Simulation summary

ordered Cs0.5Li0.5Br in P4/nmm, electrons as charge carriers
functional: r2SCAN + spin-orbit coupling
(S²σ/τ)_max at room temperature subject to abs(S) ≥ 100 μV/K: 2.5 ×10¹⁰ W/(m K² s)
(S²σ/τ)_max at T = 600 K subject to abs(S) ≥ 100 μV/K: 7.0 ×10¹⁰ W/(m K² s)
(S²σ/τ)_max at T = 900 K subject to abs(S) ≥ 100 μV/K: 16 ×10¹⁰ W/(m K² s)

AuRbO2 in Cmcm, electrons as charge carriers
functional: r2SCAN + spin-orbit coupling
maximum PF/τ at room temperature: 16 ×10¹⁰ W/(m K² s)
maximum PF/τ at 600 K: 39 ×10¹⁰ W/(m K² s)
maximum PF/τ at 900 K: 49 ×10¹⁰ W/(m K² s)

TiSmO3Cl in C2/m, electrons as charge carriers
functional: HSE06
remark: The electrons are so heavy that they may hop rather than move in bands, which the calculation assumes
maximum PF/τ at room temperature: 8.0 ×10¹⁰ W/(m K² s)
maximum PF/τ at 600 K: 13 ×10¹⁰ W/(m K² s)
maximum PF/τ at 900 K: 16 ×10¹⁰ W/(m K² s)

B1 ScAs, electrons as charge carriers
functional: HSE06 + spin-orbit coupling
maximum PF/τ at room temperature: 1.1 ×10¹⁰ W/(m K² s)
maximum PF/τ at 600 K: 4.2 ×10¹⁰ W/(m K² s)
maximum PF/τ at 900 K: 9.1 ×10¹⁰ W/(m K² s)

AuAlS2 in R-3m, holes
functional: HSE06 + spin-orbit coupling
maximum PF/τ at room temperature: 27 ×10¹⁰ W/(m K² s)
maximum PF/τ at 600 K: 92 ×10¹⁰ W/(m K² s)
maximum PF/τ at 900 K: 140 ×10¹⁰ W/(m K² s)

Sr3Se2S in P-3m1, electrons as charge carriers
functional: r2SCAN + spin-orbit coupling
maximum PF/τ at room temperature: 10 ×10¹⁰ W/(m K² s)
maximum PF/τ at 600 K: 29 ×10¹⁰ W/(m K² s)
maximum PF/τ at 900 K: 52 ×10¹⁰ W/(m K² s)

full-Heusler AuBa2Sb, valence-band holes
functional: HSE06 + spin-orbit coupling
(S²σ/τ)_max at room temperature subject to abs(S) ≥ 100 μV/K: 21 ×10¹⁰ W/(m K² s)

LiAsF6·3H2O in P6_3mc, electrons as charge carriers
functional: HSE06 + spin-orbit coupling
maximum PF/τ at room temperature: 3.8 ×10¹⁰ W/(m K² s)
maximum PF/τ at 600 K: 9.9 ×10¹⁰ W/(m K² s)
maximum PF/τ at 900 K: 15 ×10¹⁰ W/(m K² s)